ordered PdGe₀.₅Si₀.₅(100) surface (Pmn2₁, No. 31), 6.9 Å thin film / DFT (PBEsol) (remark: doubtful) / DOS near EF (about ±0.2 eV) 0.340 states/eV per atom